First-principles data

Task: estimate the DFT (r2SCAN) result for an interstitial Mo atom in monoclinic hafnium oxide (net spin 0 μB at charge +6 and 1 μB at charge +5) (remark: an unsure charge correction; one charge would lose its carrier to a band; such values missed their lab check).
Answer: emission FWHM at 0 K for electron capture in charge state +6 0.49 eV